{"formula": "indium zinc oxide (amorphous, 1 In per 2 Zn)", "case": "O atom (neighbours Zn at 1.99 Å (which has 4 O), Zn at 2.07 Å (4 O), In at 2.10 Å (5 O), In at 2.11 Å (5 O)), defect-free, quenched sample 6", "xc": "LAK ΔSCF on r2SCAN geometries", "remark": "not checked against measurements; a learned potential made the glass", "ΔE_B(O 1s) with respect to the pristine-film O average [eV]": 0.27}
{"formula": "a-InGaZnO (In:Ga:Zn = 1:4:1)", "case": "O atom (neighbours Ga at 1.83 Å (which has 4 O), Ga at 1.85 Å (4 O), In at 2.24 Å (5 O); 2.34 Å from the defect) at an O vacancy (charge +2; the missing O was bonded to 2 Ga and 1 Zn; nearest metals Ga at 2.1 Å, Ga at 2.4 Å, Ga at 2.8 Å, Ga at 3.0 Å and Zn at 3.2 Å)", "xc": "r2SCAN ΔSCF", "remark": "not checked against measurements; a learned potential made the glass; without the cell's charged background, about 0.2 eV higher per unit of positive charge", "ΔE_B(O 1s) with respect to the pristine-film O average [eV]": 0.55}